DFT results

[PBEsol] c-boron nitride: electron effective mass = 0.38 electron masses
[PBE] Sn2In2Li2Sb3As (Fmm2), in the Li2Ag2Sn2Sb3As lattice: mean distance to the nearest neighbour = 2.744 Å, mean distance from the In site to its 6 nearest neighbours = 2.994 Å
[PBEsol] Fe2Mn3NaO8 (R3m), under an applied pressure of 3 GPa: magnetic moment = 0.9 μB per atom
[r2SCAN] Al5P4As (I-4), -3% biaxial strain in the (001) plane: theoretical smallest direct gap = 1.962 eV
[MACE-MPA-0 (machine-learned potential)] Zr3Hf2O10 (I4/mmm): lowest optical phonon at the zone centre (negative if imaginary) = 54.02 cm⁻¹
[PBE] AlGaPSb (R3m): lowest optical phonon at the zone centre (negative if imaginary) = 70.27 cm⁻¹
[Tersoff (force field)] 2H-SiGe, +4.5% biaxial strain parallel to (0001): energy relative to the unstrained cell = 49.62 meV/atom, mean in-plane stress, positive in tension = 7.713 GPa
[SevenNet-0 (machine-learned potential)] VMnZnAl9 (P-6m2): lowest optical phonon at the zone centre (negative if imaginary) = -48.79 cm⁻¹
[revTPSS] Al2Ni2ZrHf (P-62m): theoretical band gap = 0.0 eV
[PET-OMat-S (machine-learned potential)] Ba8Sb4OH2 (I4/mmm), +1.2% biaxial strain parallel to (001): volume = 36 Å³ per atom
[PBE+D3(BJ)] MoTaS4 (P-3m1), -1.6% biaxial strain parallel to (10-10): lattice constant c = 23.63 Å, density = 6.381 g/cm³, mean distance to the nearest neighbour = 2.422 Å, shortest distance from Mo to its first shell of neighbours = 2.404 Å, longest distance from Mo to its first shell of neighbours = 2.420 Å, strain normal to the (10-10) plane = 0.549 %
[PBEsol] CrCeAsS (P4/nmm): formation energy = -1.0 eV per atom
[PBEsol] orthorhombic perovskite sodium trifluorozincate, +3% biaxial strain parallel to (001): electron effective mass = 0.48 electron masses
[HSE06] tungsten(IV) sulfide, atomically thin sheet, isotropic in-plane strain of -2%: theoretical band gap = 2.5 eV
[SCAN] Cd3SeTe2 (P3m1), under an applied pressure of 6 GPa: theoretical band gap = 0.8 eV
[r2SCAN] pseudocubic cadmium indium selenide, (001) in-plane biaxial strain of +1%, no out-of-plane cell relaxation: electron effective mass = 0.15 electron masses; vs lab value: unstrained CdIn2Se4 (α, P-42m): electron mass = 0.15 m_e (300 K, thermoelectric power)